SnPd<sub>5</sub> (No. 12), +3% biaxial strain in the (010) plane, other dimensions held
functional: r2SCAN+SOC
near-Fermi-level density of states (DOS, window half-width ≈ 0.2 eV): 0.670 states/eV per atom

Na<sub>2</sub>LiRbSeS (No. 44)
functional: DD-r2SCANH
computed minimum vertical band gap: 3.901 eV

AlTiSe (No. 129)
functional: MACE-MPA-0 (machine-learned potential)
incompressibility: 88 GPa

Ga<sub>2</sub>Al<sub>2</sub>As<sub>3</sub>Sb (No. 38)
functional: HSE06 hybrid DFT
computed E<sub>gap</sub>: 1.11 eV

Sn<sub>6</sub>Cu<sub>3</sub>NiCo<sub>2</sub> (No. 148), at 8 GPa
functional: HSE06 hybrid DFT
computed E<sub>gap</sub>: 0.00 eV

InSbS<sub>4</sub> (No. 10), -1% uniaxial strain along [010]
functional: optPBE-vdW
lowest q = 0 optical phonon frequency ν<sub>opt</sub> (minus sign if imaginary): 67.05 cm-1

Ag<sub>2</sub>SbTe (No. 187)
functional: r2SCAN meta-GGA
phonon-limited in-plane resistivity ρ<sub>ab</sub> at 300 K: 30.82 μΩ-cm
phonon-limited resistivity along the c axis at 300 K: 26.14 μΩ-cm
electron-phonon coupling parameter: 0.946
300 K electron mean free path: 4.105 nm

Cd<sub>2</sub>N<sub>2</sub>Se<sub>3</sub>S<sub>3</sub> (No. 1)
functional: HISS
remark: doubtful: it includes the strain energy of another functional's geometry
E<sub>mix</sub> (ref. CdNSe<sub>3</sub> and CdNS<sub>3</sub>, both R-3): -0.604 meV per atom

ZnBaO<sub>2</sub> (No. 63), -1% biaxial strain in the (001) plane
functional: r2SCAN meta-GGA
strain energy E<sub>s</sub>: 2.356 meV per atom
mean in-plane stress σ<sub>∥</sub> (positive = tensile): -2.387 GPa

Li<sub>3</sub>RbCsBr<sub>5</sub> (No. 8)
functional: PET-OMat-S+D3(BJ) (machine-learned potential)
remark: without LO-TO splitting
highest Γ-point phonon frequency: 354 cm-1

L1₁-ordered CuPt, at 9 GPa
functional: HSE06 hybrid DFT
computed E<sub>gap</sub>: 0.00 eV

Sr2MgSb2 (Cmc21)
functional: r2SCAN+SOC
hole effective mass (harmonic mean over directions): 0.439 m_0

SrSnSe2 (P4/mmm)
functional: DFT (PBEsol)
computed E<sub>gap</sub>: 0.00 eV

InGaZnO4 (R3m), +2% biaxial strain in the (0001) plane
functional: DFT (PBEsol)
volume: 11.9 Å³ per atom

TaSr<sub>2</sub>NO<sub>3</sub> (No. 63), -1.2% biaxial strain in the (010) plane
functional: r2SCAN meta-GGA
lowest q = 0 optical phonon frequency ν<sub>opt</sub> (minus sign if imaginary): -52.97 cm-1
ε<sub>∞</sub> (isotropic average): 5.079
static refractive index n(0) averaged over directions: 2.254

Al<sub>2</sub>CO (No. 115)
functional: DFT-LDA
average electron effective mass: 0.26 m_0